DFT results

beta-F$_3$Y, Ge substituting for Y / DD-RSH-CAM / closest germanium–fluorine distance, charge state -3 2.23 Å / Ge dopant offset from the lattice site at q = -3 0.72 Å